cesium rubidium yttrium iodide CsRb₂YI₆ in R3, point defect Cs_Rb⁰ (site 2 of 2), supercell size: 30 atoms by HSE06 => calculated widest gap near the Fermi level 4.609 eV, calculated gap between filled and empty levels 4.609 eV
NbSe₄Te₄W₃ in P3m1, point defect Bi_W (site 2 of 3), substitution level 1/9 by optB88-vdW => density of states within about 0.4 eV of the Fermi level 0.391 states/eV per atom
Nb-Au compound Nb₃Au₂ in I4/mmm, point defect Ti_Nb (next to 2 Au and 12 Nb), substitution level 1/15 by rev-vdW-DF2 => density of states within about 0.4 eV of the Fermi level 0.711 states/eV per atom
V-Ni compound VNi₅ in Cmmm by PBEsol (remark: without LO-TO splitting) => highest zone-center phonon frequency 289 cm-1
niobium aluminum boride Nb₄AlB in P4/mcc, (101)-oriented surface, 7.7 Å thick by vdW-DF2 => density of states within about 0.2 eV of the Fermi level 0.833 states/eV per atom
Al₂PSb in I-42d by PBEsol => calculated widest gap near the Fermi level 1.108 eV, calculated gap between filled and empty levels 1.108 eV
Cu6TaVTe8 in P-4m2, neutral Ta-on-Te antisite (next to 3 Cu and 1 Ta), 32-atom cell, from the pure elements by MS1 (remark: doubtful: it includes the strain energy of another functional's geometry) => formation energy 5.26 eV
CaPS₃ in R-3 by rVV10 => volume 23.7 Å³/atom
Ag7Al in C2/m, neutral Ag vacancy (next to 12 Ag), 32-atom cell, Ag-rich by r2SCAN => formation energy 0.86 eV
MoIrAl in Imma by optB86b-vdW => density of states within about 0.2 eV of the Fermi level 0.702 states/eV per atom
α-strontium metatantalate, point defect Ru_Ta, substitution level 1/8 by PBEsol => calculated gap between filled and empty levels 0.618 eV
Co₇Ge₃Si in P3m1, point defect Fe_Co (next to 6 Co, 2 Ge and 3 Si), substitution level 1/21 by PBEsol => density of states within about 0.4 eV of the Fermi level 1.125 states/eV per atom, spin polarisation near the Fermi level -26.87 %, net spin moment of the cell 9.726 μB, largest spin moment on one atom 1.630 μB